Calculated properties

[PBEsol] Ag3Ni(111) (space group Pm-3m, No. 221), 11.3 Å thick: work function = 4.76 eV
[r2SCAN] Ru, (0001)-oriented slab, roughly 9 Å in thickness, outermost Ru sites occupied by Rh: work function = 5.10 eV
[PBEsol] Fe(111) (space group Fm-3m, No. 225), 3.9 Å thick: work function = 5.28 eV [experiment: Fe (Im-3m): work function 4.3 eV (single crystal, (111) face)]
[PBEsol] Cu2CeGe2(100) (space group I4/mmm, No. 139), 4.1 Å thick: work function = 4.04 eV
[r2SCAN] W5Nb2(001) (space group C2/m, No. 12), 15.7 Å thick: work function = 3.84 eV
[PBEsol] NbCd3, (111) film, about 12 Å thick: work function = 4.16 eV
[r2SCAN] Cu2TlTe2 (space group I4/mmm), (101) surface, 7.8 Å film: work function = 5.22 eV
[PBEsol] ZrS2, V_S⁰ center in a sheet, 36 atoms/cell: work function = 5.17 eV
[PBE] RuVSi(110) (space group F-43m, No. 216), 10.0 Å thick: work function = 3.82 eV
[PBEsol] MoW2Si6(001) (space group C222, No. 21), 6.6 Å thick: work function = 4.35 eV
[r2SCAN] IrTiSi2(001) (space group P21/m, No. 11), 12.0 Å thick: work function = 5.00 eV
[PBE] AlCu (space group R-3m), (10-10) surface, 6.4 Å film: work function = 4.23 eV